DFT results

r2SCAN predicts that an O atom (bonded to 1 In, 1 Ga and 2 Zn; 2.54 Å from the defect) at an O vacancy (charge +2; the missing O was bonded to 1 In, 1 Ga and 2 Zn; nearest metals Zn at 1.9 Å, Ga at 2.2 Å, In at 2.6 Å, Zn at 2.7 Å and Zn at 3.0 Å) in low-density a-InGaZnO4 (ρ = 4.75 g/cm³) (remark: not checked against measurements; a learned potential made the glass; includes a lasting rearrangement of the glass; without the cell's charged background, about 0.2 eV higher per unit of positive charge; with the core hole its sign may differ) has an O 1s XPS binding energy shift (initial-state approximation) referenced to the mean of all O sites in the defect-free film of 0.07 eV and an initial-state O 1s core-level binding energy shift relative to the same atom in the defect-free structure of 0.01 eV.
r2SCAN predicts that an O atom (bonded to 2 In and 2 Zn; 2.92 Å from the defect) at interstitial H (charge -1; as H on metal; nearest metals Zn at 1.8 Å, In at 1.9 Å, Zn at 2.3 Å, Zn at 2.9 Å and In at 3.5 Å) in amorphous ternary oxide containing indium and zinc in a mole ratio of 2 to 1 (remark: not checked against measurements; a learned potential made the glass; usually not the lowest form at this charge; without the cell's charged background, about 0.2 eV higher per unit of positive charge; with the core hole its sign may differ) has an O 1s XPS binding energy shift (initial-state approximation) referenced to the mean of all O sites in the defect-free film of 0.17 eV and an initial-state O 1s core-level binding energy shift relative to the same atom in the defect-free structure of 0.03 eV.
r2SCAN gives an O atom (bonded to 1 In and 2 Ga; 3.29 Å from the defect) at an O vacancy (charge 0; the missing O was bonded to 1 In and 2 Ga; nearest metals In at 1.5 Å, Ga at 1.8 Å, Ga at 2.5 Å, Ga at 3.0 Å and Ga at 3.6 Å) in amorphous ternary oxide containing indium and gallium in a mole ratio of 1 to 1 (remark: not checked against measurements; a learned potential made the glass; with the core hole its sign may differ) an O 1s XPS binding energy shift (initial-state approximation) referenced to the mean of all O sites in the defect-free film of 0.07 eV and an initial-state O 1s core-level binding energy shift relative to the same atom in the defect-free structure of -0.06 eV.
r2SCAN predicts that an O atom (bonded to 2 In and 1 Ga; to 3 In and 1 Ga without the defect; 3.72 Å from the defect) at interstitial H (charge +1; as a hydroxyl; nearest metals In at 2.6 Å, Ga at 2.6 Å, In at 2.7 Å, In at 2.8 Å and In at 3.5 Å) in amorphous In-Ga oxide (In:Ga = 2:1) (remark: not checked against measurements; a learned potential made the glass; without the cell's charged background, about 0.2 eV higher per unit of positive charge; with the core hole its sign may differ) has an O 1s XPS binding energy shift (initial-state approximation) referenced to the mean of all O sites in the defect-free film of 0.02 eV and an initial-state O 1s core-level binding energy shift relative to the same atom in the defect-free structure of -0.01 eV.
r2SCAN gives an O atom (bonded to 2 In and 1 Ga; 2.89 Å from the defect) at interstitial H (charge -1; as H on metal; nearest metals Ga at 1.7 Å, In at 1.9 Å, Ga at 3.1 Å, Ga at 3.2 Å and In at 3.2 Å) in amorphous ternary oxide containing indium and gallium in a mole ratio of 1 to 2 (remark: not checked against measurements; a learned potential made the glass; usually not the lowest form at this charge; includes a lasting rearrangement of the glass; without the cell's charged background, about 0.2 eV higher per unit of positive charge; with the core hole its sign may differ) an O 1s XPS binding energy shift (initial-state approximation) referenced to the mean of all O sites in the defect-free film of -0.77 eV and an initial-state O 1s core-level binding energy shift relative to the same atom in the defect-free structure of -0.04 eV.
r2SCAN predicts that an O atom (bonded to 2 In and 2 Ga; to 2 In and 1 Ga without the defect; 2.69 Å from the defect) at an O vacancy with two H 2.1 and 4.1 Å away (charge +2; as one H on metal and a hydroxyl; the missing O was bonded to 1 In and 2 Ga; the metals nearest to the vacant site are Ga at 2.4 Å, In at 2.5 Å, Ga at 2.6 Å, In at 3.2 Å and In at 3.3 Å) in amorphous In-Ga-Zn oxide (In:Ga:Zn = 3:2:1) (remark: not checked against measurements; a learned potential made the glass; without the cell's charged background, about 0.2 eV higher per unit of positive charge; with the core hole its sign may differ) has an O 1s XPS binding energy shift (initial-state approximation) referenced to the mean of all O sites in the defect-free film of 0.88 eV and an initial-state O 1s core-level binding energy shift relative to the same atom in the defect-free structure of 1.16 eV.
r2SCAN gives an O atom (bonded to 2 In, 1 Ga and 1 Zn; 3.67 Å from the defect) at interstitial H (charge +1; as a hydroxyl; nearest metals Ga at 2.4 Å, Ga at 2.6 Å, In at 2.7 Å, Ga at 2.8 Å and Ga at 3.0 Å) in a-InGaZnO (In:Ga:Zn = 2:3:1) (remark: not checked against measurements; a learned potential made the glass; without the cell's charged background, about 0.2 eV higher per unit of positive charge; with the core hole its sign may differ) an O 1s XPS binding energy shift (initial-state approximation) referenced to the mean of all O sites in the defect-free film of -0.17 eV and an initial-state O 1s core-level binding energy shift relative to the same atom in the defect-free structure of -0.01 eV.
r2SCAN gives an O atom (bonded to 1 Ga and 3 Zn; 3.43 Å from the defect) at interstitial H (charge -1; as H on metal; nearest metals Zn at 1.7 Å, Zn at 1.7 Å, Ga at 2.6 Å, Ga at 3.0 Å and Zn at 3.4 Å) in amorphous ternary oxide containing gallium and zinc in a mole ratio of 1 to 1 (remark: not checked against measurements; a learned potential made the glass; the structure isn't a minimum in HSE06; usually not the lowest form at this charge; without the cell's charged background, about 0.2 eV higher per unit of positive charge; with the core hole its sign may differ) an O 1s XPS binding energy shift (initial-state approximation) referenced to the mean of all O sites in the defect-free film of 0.71 eV and an initial-state O 1s core-level binding energy shift relative to the same atom in the defect-free structure of 0.25 eV.
r2SCAN gives an O atom (bonded to 1 In, 1 Ga and 2 Zn; to 1 In, 1 Ga and 1 Zn without the defect; 2.59 Å from the defect) at an O vacancy with one H 4.0 Å away (charge -1; as H on metal; the missing O was bonded to 2 Ga and 2 Zn; the metals nearest to the vacant site are Ga at 1.3 Å, Zn at 1.8 Å, Zn at 2.0 Å, Zn at 3.1 Å and Ga at 3.6 Å) in a-InGaZnO (In:Ga:Zn = 1:3:6) (remark: not checked against measurements; a learned potential made the glass; metals trap two of the electrons, and in HSE06 such forms are almost never as stable as charge +1; includes a lasting rearrangement of the glass; without the cell's charged background, about 0.2 eV higher per unit of positive charge; with the core hole its sign may differ) an O 1s XPS binding energy shift (initial-state approximation) referenced to the mean of all O sites in the defect-free film of 0.18 eV and an initial-state O 1s core-level binding energy shift relative to the same atom in the defect-free structure of 0.40 eV.
r2SCAN predicts that an O atom (bonded to 1 In and 2 Zn; 3.85 Å from the defect) at an O vacancy with one H 3.6 Å away (charge -1; as H on metal; the missing O was bonded to 1 In and 3 Zn; the metals nearest to the vacant site are In at 2.0 Å, Zn at 2.1 Å, In at 2.4 Å, In at 2.6 Å and Zn at 3.1 Å) in amorphous ternary oxide containing indium and zinc in a mole ratio of 1 to 1 (remark: not checked against measurements; a learned potential made the glass; it may ionize in a larger cell; metals trap two of the electrons, and in HSE06 such forms are almost never as stable as charge +1; without the cell's charged background, about 0.2 eV higher per unit of positive charge; with the core hole its sign may differ) has an O 1s XPS binding energy shift (initial-state approximation) referenced to the mean of all O sites in the defect-free film of -0.41 eV and an initial-state O 1s core-level binding energy shift relative to the same atom in the defect-free structure of 0.07 eV.
r2SCAN gives an O atom (bonded to 3 Ga; 3.05 Å from the defect) at an O vacancy (charge 0; the missing O was bonded to 1 In and 2 Ga; nearest metals Ga at 1.3 Å, Ga at 1.4 Å, In at 2.6 Å, Ga at 3.3 Å and In at 3.7 Å) in amorphous ternary oxide containing indium and gallium in a mole ratio of 1 to 5 (remark: not checked against measurements; a learned potential made the glass; with the core hole its sign may differ) an O 1s XPS binding energy shift (initial-state approximation) referenced to the mean of all O sites in the defect-free film of -0.28 eV and an initial-state O 1s core-level binding energy shift relative to the same atom in the defect-free structure of -0.11 eV.